First-principles data

(001)-oriented ZnNi8Ir2 surface in C2/m, film thickness 10.9 Å / HISS (remark: doubtful) / work function 4.52 eV
CdHgZn2S4 in I-4, neutral Hg vacancy, 32-atom cell / TPSS (remark: doubtful: the moment doesn't fit the electron count, so bands are partly filled on this k-mesh) / total magnetic moment per cell 1.218 Bohr magnetons / maximum site-projected spin moment 0.182 Bohr magnetons
Ga3Al2As2Sb3 in I-4m2 / MACE-MPA-0 (machine-learned potential) / heat of formation -0.24 eV atom⁻¹
TiScBa2O6 in Fm-3m / vdW-DF-cx (remark: doubtful) / volume 13.5 Å3/atom
Hf3C2N in P-3m1 / vdW-DF3-opt2 / density of states within about 0.2 eV of the Fermi energy 0.160 states/eV per atom
CsIO3 in R3m, Si substituting for I, under -1.6% of biaxial strain in the (0001) plane, 14.3% Si / PBEsol / cell parameter a 6.409 Å / c-axis length 8.097 Å / mean distance between the dopant and its 3 nearest neighbours 1.585 Å / relative variation of the volume per atom 0.414 %
Al5In2P3As4 in R3m, As-site S (SAs) (site 3 of 4), 1 in every 12 substituted / SOGGA11 (remark: doubtful: it includes the strain energy of another functional's geometry) / ΔE_sub 0.44 eV
beta-SeO2 in Pmc21, Ag substituting for Se (site 2 of 2), 1 in 8 / rVV10 (remark: doubtful) / ΔE_sub 2.85 eV
CaCoF4 in I41/a, (001) surface, 5.5 Å film / HSE06 / γ_surf 0.46 J/m²
(010)-oriented Sc6Te2Se surface in C2/m, film thickness 7.6 Å / r2SCAN / density of states within about 0.2 eV of the Fermi energy 1.000 states/eV per atom
Na2MoCl4F2 in C2/m / LDA (remark: doubtful: it includes the strain energy of another functional's geometry) / enthalpy of mixing ΔH_mix from the P-31m end members Na2MoF6 and Na2MoCl6 -2.842 meV per atom
VInCd2As4 in I-4, vanadium-site W (W_V), 1 in every 4 substituted / vdW-DF3-opt2 (remark: doubtful: it includes the strain energy of another functional's geometry) / ΔE_sub 1.04 eV
Ta4CoP in I422, neutral Co-on-P antisite, 24-atom cell / r2SCAN / density of states within about 0.4 eV of the Fermi energy 0.685 states/eV per atom
Al2AgV in P4/mmm, neutral Ag-on-vanadium antisite defect (Ag_V), 32-atom simulation cell / r2SCAN+D3(BJ)-ATM / density of states within about 0.4 eV of the Fermi energy 0.392 states/eV per atom
GaNiZr in P-62m / N12 / density of states within about 0.4 eV of the Fermi energy 0.532 states/eV per atom
BiIn7Au4 in P-43m, In-site Cd (CdIn) (site 1 of 3), 1 in every 14 substituted / r2SCAN / density of states within about 0.4 eV of the Fermi energy 0.325 states/eV per atom
Ba2La4As3N2 in I4/mmm / vdW-DF3-opt2 / density of states within about 0.4 eV of the Fermi energy 0.266 states/eV per atom
(100)-oriented InPd2Np2 surface in P4/mbm, film thickness 7.5 Å / LDA (remark: not the ground state) / net magnetic moment μ 1.60 μB per atom
Bi4SeTe5 in C2/m / SevenNet-0 (machine-learned potential) / polycrystalline shear modulus in the Voigt-Reuss-Hill approximation 9.61 GPa / Young's modulus E in the Hill approximation 24.88 GPa / ν_VRH 0.295 / longitudinal sound velocity v_l (polycrystalline) 2.156 km s⁻¹ / transverse sound velocity v_t of the polycrystalline aggregate 1.163 km s⁻¹ / Debye temperature (elastic) 116.7 K
AlCoHf in P31m / HSE06 / density of states within about 0.4 eV of the Fermi energy 0.476 states/eV per atom
(110)-oriented InCuPtHf surface in F-43m, film thickness 6.8 Å / HSEsol+SOC / work function 4.49 eV
thallium oxychloride (TlOCl) in Pmmn, two-dimensional structure, 3 monolayers / r2SCAN+D3(BJ) / cleavage energy 0.22 J/m²
Y2Sc4Ge3O2 in I4/mmm, neutral Ge vacancy (8-fold site), 33-atom cell, from the pure elements / r2SCAN / E_f 4.07 eV
Al6IrSi2 in P-62m / r2SCAN+SOC / computed band gap 0.00 eV